reaction Ti(CH2)* → Ti* + CH2* on Si-terminated TiSi(210) (axes b < c < a) | harmonic transition-state theory on rev-vdW-DF2 (remark: this method missed its lab check on barriers) | log10 of the forward rate constant in s⁻¹ at 200 °C: 7.2 | log10 of the forward rate constant in s⁻¹ at 300 °C: 8.4 | log10 of the forward rate constant in s⁻¹ at 400 °C: 9.1 | 300 °C reverse rate constant per site at unit coverages, log10(k/s⁻¹): 11.3
amorphous SiO2 with 4.1×10¹⁴ F atoms/cm², ligand transfer F* + BCl3 → Cl* + BFCl2, which hands Cl to a top Si atom (originally bonded to 3 O and 1 F), surface area of 1.45 nm² per cell | ωB97M-V//r2SCAN+rVV10 (remark: r2SCAN+rVV10 missed its lab check on barriers; one patch of a glass that a learned potential made) | activation energy E_a, referenced to the adsorbed state: 1.61 eV | transition-state energy vs. reactants at infinite separation: 1.11 eV | backward barrier from the adsorbed product state: 1.39 eV | highest overall barrier between any state and a later state, with the desorption step counted: 1.61 eV